First-principles data

Within GGA-PBEsol, tetragonal Ti₂Ru₃IrAl₂ in P4/mmm, #123 is found to have a formation energy of -0.8 eV/atom. orthorhombic ordered Cs₀.₅Rb₀.₅O in Imm2, #44 was studied in GGA-PBEsol, where its formation energy equals -1.1 eV/atom. Within SCAN+rVV10, trigonal HfTa₂W₃ in P3̄m1, #164 is found to have a formation energy of 0.0 eV/atom. tetragonal Li₂PbGeS₄ in I4̄2m, #121 was studied in HSE06 hybrid DFT, where its formation energy equals -0.9 eV/atom. tetragonal CuHg₂AlS₄ in I4̄2m, #121 was studied in DFT-LDA (remark: doubtful: it includes the strain energy of another functional's geometry), where its formation energy equals -0.6 eV/atom. Within r2SCAN+D3(BJ), rhombohedral MgVI₄ in R3̄m, #166 is found to have a formation energy of -1.3 eV/atom. cubic V₂MoRe in F4̄3m, #216 was studied in mBEEF, where its formation energy equals -0.3 eV/atom. W4MoC4 in I4/m was studied in SCAN+rVV10, where its formation energy equals 0.2 eV/atom. monoclinic Ca₂Ga₃Si in Cm, #8 was studied in HSE06 hybrid DFT, where its formation energy equals -0.4 eV/atom. tetragonal ordered Mg₀.₂₅Cd₀.₇₅S in I4̄2m, #121 was studied in DFT-LDA (remark: doubtful: it includes the strain energy of another functional's geometry), where its formation energy equals -0.9 eV/atom. Within PET-OMat-S (machine-learned potential), Mn2Fe2HfZrSi4 in C222 is found to have a formation energy of -0.6 eV/atom. Within HSE06 hybrid DFT, orthorhombic Cs₂Pd₃Se₄ in Fmmm, #69 is found to have a formation energy of -0.9 eV/atom. orthorhombic SrZn₂GaSn in Imm2, #44 was studied in GGA-PBEsol, where its formation energy equals -0.4 eV/atom. Within DFT-LDA, Al3BP4 in Amm2 (remark: doubtful: it includes the strain energy of another functional's geometry) is found to have a formation energy of -0.4 eV/atom. tetragonal BaMgO₂ in P4/nmm, #129 was studied in GGA-PBEsol, where its formation energy equals -2.6 eV/atom. Within SevenNet-0 (machine-learned potential), BaCdTiSe4 in P4/nbm is found to have a formation energy of -1.3 eV/atom. Within AM05, rhombohedral ordered Cd₀.₆Zn₀.₄S₀.₈Te₀.₂ in R3m, #160 is found to have a formation energy of -0.6 eV/atom. NaCaP in P4/nmm was studied in r2SCAN meta-GGA, where its formation energy equals -0.9 eV/atom. Within BEEF-vdW, rhombohedral TiTa₃Nb₂N₆ in R32, #155 is found to have a formation energy of -1.1 eV/atom. trigonal HfTaN in P3m1, #156 was studied in DFT-LDA (remark: doubtful: it includes the strain energy of another functional's geometry), where its formation energy equals -1.4 eV/atom. Within GGA-PBEsol, tetragonal B₂NP in P4̄m2, #115 is found to have a formation energy of -0.4 eV/atom. orthorhombic Sc₃HfAl₂Rh₆ in Immm, #71 was studied in r2SCAN meta-GGA, where its formation energy equals -1.1 eV/atom. tetragonal Ba₂MgS₂Br₂ in I4/mmm, #139 was studied in PET-OMat-S (machine-learned potential), where its formation energy equals -2.0 eV/atom. Within HSE06 hybrid DFT, rhombohedral CoAl₄As₄Se in R3m, #160 is found to have a formation energy of -0.6 eV/atom. In2GaAlAs4 in I-4 was studied in r2SCAN meta-GGA, where its formation energy equals -0.5 eV/atom. Within PET-MAD-S 1.6+D3(BJ) (machine-learned potential), MgBi2Te4 in R-3m is found to have a formation energy of -0.5 eV/atom. Within GGA-PBEsol, monoclinic Ba₄SrAu₂S₇O in Cm, #8 is found to have a formation energy of -1.5 eV/atom. Within PET-OMAD-S (machine-learned potential), cubic ordered Hf₀.₇₅Zr₀.₂₅IrAs in P4̄3m, #215 is found to have a formation energy of -0.8 eV/atom. Within WC, Li2MgH4 in I4/mmm is found to have a formation energy of -0.2 eV/atom. tetragonal Cu₂HgPbSe₄ in I4̄2m, #121 was studied in GGA-PBEsol, where its formation energy equals -0.2 eV/atom. cubic ScCdNi₄ in F4̄3m, #216 was studied in HSE06 hybrid DFT, where its formation energy equals -0.3 eV/atom. Within r2SCAN meta-GGA, tetragonal SrNiZnGe₂ in I4mm, #107 is found to have a formation energy of -0.4 eV/atom.